Calculated properties

AlScYN3 [P3m1], neutral Y antisite on the Sc site, 24-atom cell, chemical potentials of the pure elements by SevenNet-0 (machine-learned potential) -> E_f 0.82 eV
2H delafossite AlCuO2, neutral Al antisite on the Cu site, 32-atom cell, chemical potentials of the pure elements by GGA-PBE -> E_f -0.39 eV
CuAl2-type RhZr2, neutral Zr antisite on the Rh site, 24-atom cell, Rh-rich growth conditions by PET-OMAD-S (machine-learned potential) -> E_f 3.58 eV
GeSi9 [R3m], neutral Si vacancy (site 8 of 9), 40-atom cell, Ge-rich by GGA-PBE (remark: doubtful: it includes the strain energy of another functional's geometry) -> E_f 3.13 eV
Al8TaTi3 [Imm2], neutral Ti vacancy defect (site 3 of 3), 24-atom cell, chemical potentials of the pure elements by rev-vdW-DF2 (remark: doubtful: it includes the strain energy of another functional's geometry) -> E_f 1.87 eV
ordered CdS0.5Se0.5 [P-4m2], neutral Se vacancy defect, 32-atom cell, chemical potentials of the pure elements by GGA-PBEsol (remark: doubtful: it includes the strain energy of another functional's geometry) -> E_f 2.94 eV
zinc blende AlP [F-43m], neutral P vacancy defect, 54-atom cell, P-rich growth conditions by GGA-PBE -> E_f 4.27 eV
ordered In0.125Ga0.75Al0.125N [P-42m], neutral Ga vacancy defect (site 2 of 3), 32-atom cell, chemical potentials of the pure elements by PET-OMat-S (machine-learned potential) -> E_f 6.85 eV
Ru2CaBa3O9 [P-3m1], neutral Ba vacancy defect (site 2 of 2), 30-atom cell, chemical potentials of the pure elements by AM05 (remark: doubtful: it includes the strain energy of another functional's geometry) -> E_f 6.39 eV
Cu4Na2S3 [C2/m], neutral S vacancy defect (site 3 of 3), 36-atom cell, chemical potentials of the pure elements by r²SCAN -> E_f 2.90 eV
BaI2 [P31m], neutral I vacancy defect (4-fold site), 27-atom cell, Ba-rich growth conditions by MACE-MPA-0 (machine-learned potential) -> E_f -0.62 eV
C14 Al2Zr [P63/mmc], neutral Al vacancy defect (site 1 of 2), 36-atom cell, Al-rich growth conditions by PET-OMat-S (machine-learned potential) -> E_f 1.68 eV
rock salt PbTe, neutral native Pb interstitial, 32-atom cell, Te-rich growth conditions by GGA-PBEsol -> E_f 3.40 eV
Sn5CdS6 [Pm], neutral Sn vacancy defect (site 4 of 5), 24-atom cell, chemical potentials of the pure elements by optB86b-vdW (remark: doubtful: it includes the strain energy of another functional's geometry) -> E_f 1.67 eV
SnTiSe4 [P-3m1], neutral Sn vacancy defect, 24-atom cell, chemical potentials of the pure elements by PBE+D3(BJ) -> E_f 3.98 eV
ordered Zn0.5Cd0.5TiO3 [R3], neutral Zn vacancy defect, 40-atom cell, chemical potentials of the pure elements by r²SCAN -> E_f 6.44 eV